Computed values

| Crystal | System | Functional | Remark | Adsorption energy before reaction (negative if bound) [eV] |
|---|---|---|---|---|
| amorphous SiO2 with a surface F coverage of 4.1 nm⁻² | etch step (*O)SiF3 + ClF3(g) → *OClF2 + SiF4(g) (ClF3 breaking the last Si-O back bond; once the site has reacted with 1 HF), Si site with initial Si-F bond lengths of 1.56, 1.57 and 1.57 Å and Si-O of 1.61 Å, cleavage of the 1.61 Å bond, 1.45 nm² surface cell | HSE06-D3(BJ)//r2SCAN+rVV10 with a CCSD(T) cluster correction | not checked against measurements; one patch of a glass that a learned potential made; one site of one small amorphous model; the surface is metastable, as it has a lower form | -0.18 |